With LC-ωPBE-D3(BJ)/SMD//B3LYP-D4 with no outer waters and a literature proton hydration energy, we obtain for the dissociation of [Te(C4H3O6)(OH)4]⁻ into [Te(C4H2O6)(OH)4]²⁻ and H⁺ in water (ligand, in any protonation state: L-tartrate) (remark: the same calculation in ωB97M-V/SMD missed its lab check; the method's mean absolute error on like measurements is 4.1 log units) a −log Ka at 25 °C of 3.9.